First-principles data

## Ni₂ThGe₂ [I4/mmm]
r2SCAN results
formation energy: -0.72 eV per atom

## CoPd2NiGe4 [Pm], +2% biaxial strain in the (001) plane
r²SCAN+rVV10 results
calculated band gap: 0.00 eV

## ordered Sn₀.₁Si₀.₄Ge₀.₅ [R3m], -1.5% (0001) biaxial strain
GFN1-xTB (tight binding) results
density of states within about 0.2 eV of the Fermi level: 0.074 states/eV per atom
energy relative to the unstrained cell: 5.054 meV/atom
mean in-plane stress, positive in tension: -2.125 GPa

## NiCo₂Nb [Pmm2]
PBE results
density: 8.924 g/cm³
mean distance to the nearest neighbour: 2.464 Å
lattice constant a: 2.676 Å
lattice constant b: 3.571 Å
lattice constant c: 5.247 Å
mean distance from the Nb site to its 12 nearest neighbours: 2.649 Å

## AlB3N3P [Cm], -1% uniaxial strain along [001]
PET-OMat-S (machine-learned potential) results
volume: 8.6 Å³ per atom

## Al₃Co₃WTi [R3̄m]
r2SCAN results
formation energy: -0.17 eV per atom

## CdNa₂Se₂ [Ibam]
mBJ results
hole mass (harmonic mean over directions): 0.838 m_e

## VAgTe₂ [R3̄m]
RPBE results
remark: not the ground state
magnetic moment: 0.52 μB per atom